orthorhombic SnZr₂SrBa₂O₉ [Cmmm, No. 65] | rigid-ion Morse (force field) (remark: doubtful: the cell and its end members may not have kept one structure) | mixing energy relative to Ba₃Zr₂SnO₉ and Sr₃Zr₂SnO₉ in the Cmmm structure -0.685 meV per atom